Simulation summary

Within r²SCAN + Boltzmann transport with a constant mean free path, SrPdTl<sub>2</sub> [#63] (r2SCAN structure, axes a < c < b) (remark: not checked against measurements) is found to have a transverse orbital magnetoresistance Δρ/ρ at Bλ = 100 T nm (averaged over three axes) of 3.1 %, a transverse orbital magnetoresistance Δρ/ρ at Bλ = 1000 T nm (averaged over three axes) of 63 %, an orbital magnetoresistance with field parallel to current (average of three axes, B times mean free path = 100 T nm) of 1.3 % and an orbital magnetoresistance with field parallel to current (average of three axes, B times mean free path = 1000 T nm) of 19 %. Nb3S4 [P63/m] (r2SCAN structure) was studied in HSE06 + Boltzmann transport with a constant mean free path (remark: not checked against measurements), where its transverse orbital magnetoresistance Δρ/ρ at Bλ = 100 T nm (averaged over three axes) equals 1.7 %, its transverse orbital magnetoresistance Δρ/ρ at Bλ = 1000 T nm (averaged over three axes) equals 83 %, its orbital magnetoresistance with field parallel to current (average of three axes, B times mean free path = 100 T nm) equals 0.93 % and its orbital magnetoresistance with field parallel to current (average of three axes, B times mean free path = 1000 T nm) equals 35 %. Within r²SCAN with spin–orbit coupling + Boltzmann transport with a constant mean free path, CaC2-type LaC<sub>2</sub> (r2SCAN structure) (remark: not checked against measurements) is found to have a transverse orbital magnetoresistance Δρ/ρ at Bλ = 100 T nm (averaged over three axes) of 0.88 %, a transverse orbital magnetoresistance Δρ/ρ at Bλ = 1000 T nm (averaged over three axes) of 15 %, an orbital magnetoresistance with field parallel to current (average of three axes, B times mean free path = 100 T nm) of 0.15 % and an orbital magnetoresistance with field parallel to current (average of three axes, B times mean free path = 1000 T nm) of 3.3 %. Zr<sub>5</sub>Sn<sub>3</sub>Si [#193] (r2SCAN structure) was studied in r²SCAN with spin–orbit coupling + Boltzmann transport with a constant mean free path (remark: not checked against measurements), where its transverse orbital magnetoresistance Δρ/ρ at Bλ = 100 T nm (averaged over three axes) equals 3.8 %, its transverse orbital magnetoresistance Δρ/ρ at Bλ = 1000 T nm (averaged over three axes) equals 82 %, its orbital magnetoresistance with field parallel to current (average of three axes, B times mean free path = 100 T nm) equals 1.6 % and its orbital magnetoresistance with field parallel to current (average of three axes, B times mean free path = 1000 T nm) equals 20 %.